alpha-silicon nitride, substitutional Ge on the N site (site 2 of 4), 1 in 16 by revTPSS (remark: doubtful: it includes the strain energy of another functional's geometry) => energy of substitution 6.8 eV
nickel(II) sulfide (space group #166), substitutional Cu on the Ni site, 1 in 14 by PW91 (remark: doubtful: it includes the strain energy of another functional's geometry) => energy of substitution 0.2 eV
InGa3SeS3 (space group #156), substitutional As on the Se site, 1 in 4 by PBE+D3(BJ) => energy of substitution 1.7 eV
HfTiN (space group #65), substitutional Na on the Hf site, 1 in 8 by DFT (PBEsol) => energy of substitution 3.4 eV
HfZrS4 (space group #10), substitutional Cl on the S site (next to 1 Hf and 2 Zr), under +2% of biaxial strain in the (100) plane ({0001} on the underlying hexagonal axes), 1 in 16 by rev-vdW-DF2 => energy of substitution -0.2 eV
TaSiC2 (space group #160), substitutional P on the C site (next to 3 Si and 1 Ta), 1 in 14 by MS2 (remark: doubtful: it includes the strain energy of another functional's geometry) => energy of substitution -0.5 eV
SnSi3 (space group #115), substitutional Bi on the Sn site, 1 in 8 by DFT (PBEsol) => energy of substitution 1.0 eV
cubic ReO3 (space group Pm-3m), N substituting for O, 1 in 24 by SevenNet-l3i5 (machine-learned potential) => energy of substitution 3.4 eV
Ti8C5 (space group #166), substitutional B on the C site (site 2 of 3), 1 in 10 by PET-MAD-S 1.6 (machine-learned potential) => energy of substitution 1.2 eV
GeSb2S2Te2 (space group R3m), Sn substituting for Ge, 1 in 4 by DFT (PBEsol) (remark: doubtful: it includes the strain energy of another functional's geometry) => energy of substitution -0.3 eV
Al2Cu (space group #164), substitutional Sn on the Al site, 1 in 18 by DFT (PBEsol) => energy of substitution 0.7 eV
Hg2SeTe (space group #160), substitutional Cu on the Hg site (next to 3 Se and 1 Te), 1 in 14 by DFT (r2SCAN) (remark: doubtful) => energy of substitution 0.5 eV
triclinic Mn4Al11, substitutional Fe on the Al site (site 3 of 6), 1 in 22 by PET-OMat-S+D3(BJ) (machine-learned potential) => energy of substitution 0.7 eV
aluminum phosphide (space group #44), substitutional S on the P site, under +0.8% of biaxial strain in the (110) plane, 1 in 16 by PET-OMat-S (machine-learned potential) => energy of substitution -0.3 eV
K2ZrO3 (space group Pnma), Ca substituting for K, 1 in 8 by DFT (r2SCAN) => energy of substitution 0.0 eV
FeSi-type PtAl, substitutional Sn on the Al site, 1 in 16 by PET-OMat-S (machine-learned potential) => energy of substitution 1.8 eV